Computed values

At the DFT-r2SCAN level, Mn in Fm-3m shows a bulk modulus B of 291 GPa. Experimentally, Mn (I-43m) has a bulk modulus of 123.56 GPa (298 K).

According to PET-MAD-S 1.6 (machine-learned potential), C3MoNa in Pm-3m, cubic (on the lattice of NaMoO3) has a bulk modulus B of 248 GPa.

According to DFT (LDA), Bi2GeSTe3 in R3m, rhombohedral has a bulk modulus B of 45 GPa.

At the MACE-MPA-0 (machine-learned potential) level, half-Heusler GeNiZr in F-43m, cubic shows a bulk modulus B of 154 GPa.